| Compound | Case | Method | Remark | Enthalpy at 298 K relative to the separated reactants [kJ/mol] |
|---|---|---|---|---|
| post-reaction complex for the gas-phase silyl transfer Al(CH$_3$)$_2$Cl + SiHCl$_3$ → Al(SiCl$_3$)(CH$_3$)$_2$ + HCl | spin singlet | ωB97M-V//ωB97X-D3(BJ) | not checked against measurements | 117.0 |
| pre-reactive complex for the protonolysis reaction AlF$_3$ + CH$_3$OH → Al(CH$_3$O)F$_2$ + HF in the gas phase | spin singlet | PBE0-D3(BJ)//ωB97X-D3(BJ) | not checked against measurements | -137.8 |
| reactant complex of the gas-phase reaction CH3C(O)OH + Si(OH)3(Si(OH)3) → SiH(OH)3 + Si(OH)3(OC(O)(CH3)) | singlet; second reactant: a molecular model of an oxygen vacancy, which is an Si-Si bond; surface modeled: silica | PBE0-D3(BJ)//ωB97X-D3(BJ) | not checked against measurements | -54.9 |
| prereactive complex in the gas-phase abstraction reaction of WO$_2$Cl$_2$ with SiH$_3$ forming WO$_2$Cl and SiH$_3$Cl | doublet state | r2SCAN-D4//ωB97X-D3(BJ) | not checked against measurements; strong spin-orbit coupling is left out | -25.0 |
| reactant adduct in the vapor-phase protolysis step NbCl5 + H2O2 → Nb(OOH)Cl4 + HCl | multiplicity = 1 | PW6B95-D3(BJ)//ωB97X-D3(BJ) | not checked against measurements | -58.8 |
| reactant complex of the gas-phase oxidative addition Ir(EtCp) + HCl → IrH(EtCp)Cl | triplet multiplicity | ωB97M-V//ωB97X-D3(BJ) | not checked against measurements; strong spin-orbit coupling is left out | -84.2 |
| the reactant complex of the gas-phase protolysis AlH(CH3)2 + HCOOH → Al(HCOO)(CH3)2 + H2 | singlet | PW6B95-D3(BJ)//ωB97X-D3(BJ) | not checked against measurements | -104.4 |
| intermediate of the gas-phase ligand exchange NbF5 + Al(N(CH3)2)3 → Nb(N(CH3)2)F4 + Al(N(CH3)2)2F | singlet, with both the reactant and the product bonds | ωB97M-V//ωB97X-D3(BJ) | not checked against measurements | -179.6 |